zinc-blende GeSi (F-43m), Ba on Ge's site
functional: r2SCAN with HSE06 band edges
remark: a charge may not be stable; not converged with the cell's size
(2−/1−) charge transition level above the VBM: 0.85 eV
(2−/1−) charge transition level below the CBM: 0.24 eV

SiO2 on Si(001) (model 2), O atom (bonded to 2 Si at 1.63 to 1.66 Å with an angle of 141°; 2.9 Å from the defect's centre; 0.7 Å into the Si from the interface) at interstitial H (charge 0; spin moment 1 μB; 0.1 Å into the Si from the interface) in a stack
functional: PBEsol ΔSCF on HSE06 geometries
remark: atoms' shifts narrowly missed their lab check; one small model of the interface; the mean of any spin-split line
O 1s core-level shift relative to the same atom in the defect-free structure: 0.02 eV

TiF adsorbed on Si-terminated C54-TiSi2(111) precovered with 8.8 Si per nm², 1.36 nm² cell
functional: rev-vdW-DF2
nearest-neighbour Ti_ads–Si_surf distance: 2.49 Å
minimum Ti-Ti bond length between adsorbate and surface: 3.24 Å
Ti–F bond distance in the adsorbate: 1.78 Å

gaseous AlFI⁻, singlet, anion of: fluoroiodoaluminium
functional: ωB97X-D3(BJ)
energy of zero-point vibrations: 0.065 eV

amorphous mixed oxide of indium, gallium and zinc in the atomic proportions 2:1:1, Zn atom (bonded to 4 O; 3.52 Å from the defect) at an O vacancy (charge 0; the missing O was bonded to 2 In, 1 Ga and 1 Zn; nearest metals Zn at 1.4 Å, In at 2.3 Å, In at 2.4 Å, Ga at 2.4 Å and Zn at 3.5 Å)
functional: r²SCAN
remark: not checked against measurements; a learned potential made the glass; it may ionize in a larger cell; with the core hole its sign may differ
initial-state Zn 1s core-level binding energy shift relative to the Zn average in the defect-free film: 0.44 eV
change in the atom's initial-state Zn 1s binding energy on introducing the defect: 0.28 eV

Mg₅Ga₂ (Ibam), r2SCAN-relaxed structure, c < a < b
functional: r2SCAN+SOC
a-axis ρ₀λ figure of merit in the constant-mean-free-path approximation: 16.3 ×10⁻¹⁶ Ω m²
ρ₀λ product along b (constant mean free path approximation): 14.8 ×10⁻¹⁶ Ω m²
c-axis ρ₀λ figure of merit in the constant-mean-free-path approximation: 16.0 ×10⁻¹⁶ Ω m²
ρλ product (constant mean free path, from the direction-averaged conductivity): 15.7 ×10⁻¹⁶ Ω m²

HfO₂/SiO₂ dielectric stack on the (001) surface of Si₀.₇₅Ge₀.₂₅ constrained in plane to the Si lattice constant, Si atom (bonded to 1 H at 1.46 Å and 3 O at 1.61 to 1.62 Å; bonded to the added H; 2.9 Å into the amorphous SiO2 from the SiO2/HfO2 interface nearest the channel's upper face) at interstitial H (charge -1; 2.2 Å into the amorphous SiO2 from the Si0.75Ge0.25/SiO2 interface at the channel's upper face) in a stack
functional: r2SCAN ΔSCF on HSE06 geometries
remark: atoms' shifts narrowly missed their lab check; one small model of the interface; the alloy is an ordered stand-in; includes a wider rearrangement of the stack; atoms move off their sites; the frozen core made Si's shifts 12% too large in test molecules
Si 2p core-level shift relative to the same atom in the defect-free structure: -0.38 eV

monoclinic HfO₂, Be in an interstitial position, in the lowest-energy configuration along its migration path
functional: HSE06
remark: a rival form or path lies close; not checked against measurements
lowest diagonal component of the elastic dipole tensor in its principal axes, for charge state +2 and a Fermi level at the valence band edge (positive if it swells the crystal): -3.0 eV
middle of the three eigenvalues of the elastic dipole P, charge state q = +2, Fermi level pinned at the VBM, P > 0 for expansion: 5.0 eV
largest principal value of the elastic dipole tensor in charge state +2 with the Fermi level at the VBM (positive for lattice expansion): 13.5 eV

amorphous InGaZnO4 with 6.9 OH per nm², surface Ga atom (bonded to 5 O; 4.4 Å below the adsorbate-free surface's top heavy atom) beside intact adsorbed MgCp2, coverage 0.86 per nm²
functional: HSE06 ΔSCF on r2SCAN+rVV10 geometries
remark: its lab check passed, but had no case like this; one small patch, and a learned potential made the glass; the surface is metastable, as it has a lower form; partly dissociated, with a bond stretched by over 18%; a bond of the surface opens
ΔEB(Ga 2p3/2) relative to the substrate line: 0.27 eV

m-ZrO₂ (001) slab in vacuum (P21/c, 6 cation layers), adsorbate density 2 NH₃/27 Å² on each face
functional: r2SCAN+rVV10
remark: not checked against measurements
mean d(M–NH₂) for surface NH₂ bonded to 2 cations: 2.29 Å
average Bader charge on surface NH₂ groups coordinated to 2 metal atoms: -0.62 e
average bond length d_avg between surface NH₃ and its 1 coordinating cation: 2.47 Å
avg. NH₃ Bader charge (at the surface, bound to 1 cation): 0.04 e
mean bond length of surface oxygen with 2 cation neighbours: 2.04 Å
average Bader charge on surface O atoms bonded to 2 cations: -1.29 e

Ru(0001) (clean surface), reaction [C7H5O]* + HfCp(NMe2)3 → NMe2* + [C7H5O]Hf(C5H5)(NMe2)2* (HfCp(NMe2)3 = (cyclopentadienyl)tris(dimethylamido)hafnium) at a full inhibitor layer of benzaldehyde (bound by benzaldehyde → C7H5O* + ½ H2; 2.5 per nm²), less one molecule per cell,, in-plane cell area 1.57 nm², pressure of the gas 10 Pa
functional: transition-state theory on rev-vdW-DF2//r2SCAN+rVV10
remark: not checked against measurements; an unconfirmed saddle; with estimated vibrations
log10 of the first-order rate constant for reaction of the adsorbed species, in s⁻¹, at 250 °C: -3.6

supported Ti_3 cluster on bare RuO₂(110), most stable isomer identified, with any surface reaction
functional: GGA-PBEsol
remark: it reacts with the surface, and a lower structure may well be missing; the slab's magnetism may be an artefact
r_min(Ti-Ti) within the cluster: 3.08 Å
shortest distance to a surface O atom: 1.85 Å
overall charge state of the cluster from Bader charge analysis: 5.71 e
net spin magnetisation of the cluster by Hirshfeld partitioning: 0.0 Bohr magnetons
metal–support adhesion energy of the whole cluster, with the free cluster held in its adsorbed shape (positive if bound): 24.75 eV

α-Ga2O3 (R-3c), P on O's site, charge -1, no free-carrier scattering, 1e20 defects/cm³, 300 K, relaxation-time approximation
functional: HSE06 (partly with r2SCAN force constants) + T-matrix and Boltzmann transport
remark: the same calculation in r2SCAN missed its lab check on dopants that give free carriers; the defect's scattering is probably a little low
cut-off frequency below which phonon modes account for 50% of the lattice heat conduction: 2.4 THz
phonon mean free path (MFP) at which cumulative κ reaches 50% of the total: 47 nm

methylated a-SiO₂ (SiOCH model) with 2.8 Si-CH₃ and 1.4 OH per nm², reaction [C7H5O2]* + Ru(EtCp)2 → EtCp* + [C7H5O2]Ru(EtCp) (Ru(EtCp)2 = bis(ethylcyclopentadienyl)ruthenium) at a full inhibitor layer of benzoic acid (bound by PhCOOH + OH* → C7H5O2* + H2O; 0.7 per nm²), in-plane cell area 1.45 nm², pressure of the gas 10 Pa
functional: transition-state theory on ωB97M-V//r2SCAN+rVV10
remark: not checked against measurements; a higher saddle may lie on the way; from a constrained structure, not a true saddle; one patch of a glass that a learned potential made; the slab may have a lower form; with estimated vibrations
log10 of the first-order rate constant for reaction of the adsorbed species, in s⁻¹, at 250 °C: -26.7

tetragonal (P42/nmc) Hf0.5Zr0.5O2 with La on 6.25% of the cation sites and compensating vacancies on 1.56% of the O sites, clamped to the polar phase's (111) plane at -1% biaxial strain, in its own lowest orientation, one quasi-random Hf15Zr15La2O63 cell
functional: LDA
remark: the same calculation in r2SCAN+rVV10 missed its lab check; the tetragonal cell is distorted, and is tetragonal only on average
mean static relative permittivity at constant strain: 36.6
strain-clamped static relative permittivity normal to the film, c axis at about 55° to the normal: 42.9
ε_min^S (static, smallest principal value): 24.6
second-largest principal static permittivity at constant strain: 36.6
ε_max^S (static, largest principal value): 48.5

amorphous indium gallium zinc oxide (In:Ga:Zn = 5:1:6 in atomic ratio) with interstitial oxygen, at a site where it rests at charge 0 as a peroxide ion, with O bonded to Zn at 2.15 Å, In at 2.26 Å, Zn at 2.45 Å, and O bonded to Zn at 2.01 Å, In at 2.23 Å, Ga at 2.32 Å, Fermi level at the conduction band minimum, against ½O2
functional: DD-PBE0
remark: a learned potential made the glass; not checked against measurements, and a related check on crystals missed; a single hole may be bound too weakly; one site in one model; includes a lasting rearrangement of the glass
defect formation energy, q = -1: 0.70 eV

MoCl₂⁺ formation from gas-phase MoCl₂Br (e⁻ + MoCl₂Br → MoCl₂⁺ + Br + 2e⁻)
functional: B2GP-PLYP-D3(BJ)//ωB97X-D3(BJ)
remark: not checked against measurements
0 K thermochemical threshold energy: 11.98 eV

gas-phase dissociative ionization e⁻ + ZrF4(NMe3) → ZrF4⁺ + NMe3 + 2 e⁻
functional: ωB97M-V//ωB97X-D3(BJ)
remark: not checked against measurements
0 K thermochemical threshold energy: 14.97 eV

step AlCl₂(ad) + [Co(tmeda)Cl₂](ad) → AlCl₃(ad) + [Co(tmeda)Cl](ad) at the Al/Co-terminated (110) face of CoAl, tmeda: tetramethylethylenediamine
functional: optB88-vdW//rev-vdW-DF2
remark: the same calculation in rev-vdW-DF2 missed its lab check; a lower minimum lies just before the saddle; only an estimate, as no saddle converged; the top lies below the separated reactants or products
transition-state energy relative to the separately adsorbed reactants: -0.22 eV

amorphous Al₂O₃ film surface with an areal OH density of 7.2/nm², reaction Si(nPr)Cl3 → SiC3H7Cl2* + Cl* (Si(nPr)Cl3 = trichloro(propyl)silane), surface cell area 1.11 nm²
functional: optB88-vdW//r2SCAN+rVV10
remark: r2SCAN+rVV10 missed its lab check on barriers; one patch of a glass that a learned potential made; the slab has a lower form
transition-state level, with the zero of energy at the separated reactants: -0.53 eV

bcc Mo(100) with one adsorbed Mo atom per cell, 159 Å² surface cell
functional: r²SCAN
remark: the bare face reconstructs in this cell
mean adsorbate–surface bond length d(Mo–Mo): 2.61 Å

an O vacancy with added NH near the interface of amorphous SiO2 on amorphous InGaZnO4, 3.3 Å into the amorphous InGaZnO4 from interface 1
functional: TASK
remark: one site in one model; shallow levels aren't counted; the passivant doesn't stay bonded at the defect; includes a wider rearrangement of the stack
equilibrium charge state for EF = E_VBM of a-InGaZnO₄: 4 e
q at EF = E_CBM of amorphous InGaZnO₄: 0.00 e

tetragonal rutile SnO₂, Pt replacing Sn, neutral charge state
functional: GGA-PBEsol
radial distance R of the 6 nearest O atoms from Pt: 2.02 Å
radial force constant kr between Pt and each of its 6 nearest O neighbours: 11.0 eV/Å²

the gas-phase reaction CoI(CO)4 → Co(CO)4 + I
functional: a collision-limit estimate on ωB97M(2)//PBE0-D3(BJ)
remark: not checked against measurements; far from the other functionals
log10 of an upper bound on the high-pressure rate constant in s⁻¹ at 200 °C: -4.2
log10 of an upper bound on the high-pressure rate constant in s⁻¹ at 300 °C: -0.5
log10 of an upper bound on the high-pressure rate constant in s⁻¹ at 400 °C: 2.1

gas-phase DEA channel As(SH)₂ + e⁻ → As(SH)⁻ + SH
functional: PBE0-D3(BJ)//ωB97X-D3(BJ)
remark: not checked against measurements
0 K thermochemical threshold energy: 1.31 eV

4H-SiC (P63mc), B on Si's site next to interstitial H, 4H polytype, charge -1, spin 1/2, on the hexagonal site of Si, about C3v symmetry, nucleus: Si with 4 C at 1.88 to 1.91 Å, 3.09 Å from the atom with the most spin, mean of 6 alike
functional: PBEsol on HSE06 geometries
N↑ − N↓ in the atom's Voronoi cell: 0.020 electrons

layered h-Al₀.₇₅Sc₀.₂₅N (constrained flat) with 18.8 cat.% Zn and charge-compensating nitrogen vacancies (6.25% of N sites), zero stress, one Al₂₇Sc₁₂Zn₉N₄₅ special quasirandom structure (SQS)
functional: r2SCAN+rVV10
effective coordination number around N: 4.4
mean bond distance of N to its bonded neighbours: 1.998 Å

gas-phase reaction Si(CH3)3(N(CH3)2) + C6H5OH → Si(CH3)3(OC6H5) + HN(CH3)2, second reactant: a molecular model of a phenolic hydroxyl; surface modeled: an oxidised carbon mask, or a resist
functional: ωB97X-D3(BJ)
reaction entropy ΔSr (298 K, 1 bar): -11.0 J/(mol K)
ΔZPE of reaction: 1.9 kJ mol⁻¹

silicon (100) surface (2×1) whose dimers each carry one hydrogen atom and one OH group, with all the groups on the same side of the row, surface Si atom (bonded to H and 2 Si, and to C of the adsorbate; 1.4 Å below the adsorbate-free surface's top heavy atom) beside reacted MeCHO (inserted into a surface Si-Si bond), adsorbate coverage of 0.85 per nm²
functional: r2SCAN ΔSCF on r2SCAN+rVV10 geometries
remark: other products may be lower
Si 2p3/2 binding energy (referenced to the vacuum level of the adsorbate-free surface, calibrated to one measured line): 103.95 eV
ΔEB(Si 2p3/2) relative to the substrate line: 0.38 eV
initial-state contribution to the Si 2p3/2 core-level shift relative to the substrate peak: -0.10 eV
Si 2p3/2 final-state shift vs. the substrate line: 0.48 eV

NiCp(NO) adsorbed on Ni/Si-terminated NiSi(111)
functional: RPBE//rev-vdW-DF2
remark: the same calculation in rev-vdW-DF2 missed its lab check on binding energies
harmonic free energy of adsorption at 10 Pa and 200 °C: 0.01 eV
harmonic free energy of adsorption at 10 Pa and 300 °C: 0.29 eV
harmonic free energy of adsorption at 10 Pa and 400 °C: 0.56 eV

Zn-doped tetragonal (P42/nmc) Hf₀.₅Zr₀.₅O₂ with Zn on 9.38% of cation sites and compensating vacancies on 4.69% of O sites, zero stress, one Zr₁₅Hf₁₄Zn₃O₆₁ special quasirandom structure (SQS)
functional: r2SCAN+rVV10
remark: the tetragonal cell is distorted, and is tetragonal only on average
effective coordination number around Zn: 4.1
mean bond distance of Zn to its bonded neighbours: 2.015 Å
effective coordination number around Hf: 6.6
mean bond distance of Hf to its bonded neighbours: 2.129 Å
effective coordination number around Zr: 6.6
mean bond distance of Zr to its bonded neighbours: 2.143 Å

β-Si₃N₄(0001) (NH₂: 6.0 nm⁻², NH: 6.0 nm⁻²), band of the rock of NH2 bonded to two Si (one mode per cell) at the reacting site after the step N-H* + MoF6 → N-MoF5* + HF, 1.5 nm² surface cell
functional: rev-vdW-DF2
remark: not checked against measurements; the product may have lower forms; less sure, as it couples to atoms that were held
IR band intensity per simulation cell (electric field along the surface normal): 1.4 km/mol